| Formula | System | Functional | Remark | Reaction energy (from the separated reactants to the adsorbed products) [eV] |
|---|---|---|---|---|
| amorphous HfO<sub>2</sub> with 6.7 OH/nm² | reaction Ge2H6 → GeH2(GeH3)* + H*, 1.19 nm² cell | ωB97M-V//r²SCAN+rVV10 | not checked against measurements; one patch of a glass that a learned potential made; other bonds change too; the product is barely a minimum | 0.74 |